Simulation summary

| compound | system | method | mean Born charge of zirconium [e] | mean Born charge of oxygen [e] |
|---|---|---|---|---|
| ZrO2, polar orthorhombic phase (Pca21) | (111) film at -3% biaxial strain | r2SCAN+rVV10 | 5.38 | -2.69 |